First-principles data

| Crystal | Symmetry | Case | Theory | Remark | Result |
|---|---|---|---|---|---|
| potassium lithium bismuth antimonide K<sub>2</sub>Li<sub>4</sub>BiSb | Pmm2 | - | M06-SX | - | theoretical band gap 1.03 eV |
| Nb-V-Rh compound NbV<sub>2</sub>Rh<sub>3</sub> | P4/mmm | - | DFT (r2SCAN) | - | formation energy -0.42 eV per atom |
| Zn3CdTe4 | Amm2 | - | hybrid DFT (HSE06) | without LO-TO splitting | highest zone-center phonon frequency 183 cm⁻¹ |
| Hf-Pt-Pd compound Hf<sub>4</sub>PtPd | P4/mmm | +2.4% uniaxial strain along [001], other dimensions held | DFT (r2SCAN) | without LO-TO splitting | highest zone-center phonon frequency 170 cm⁻¹ |